Computed values

* PtHg2 in No. 123, (101) surface plane: DFT (PBEsol) WF 4.63 eV
* Pt2InAs in P-6m2, (11-20) surface: r²SCAN+rVV10 WF 4.65 eV
* MgMnB4 in No. 65, (010) surface plane: r2SCAN meta-GGA WF 4.72 eV
* Rh2Te in Pnma, (101) surface: DFT (PBEsol) WF 4.51 eV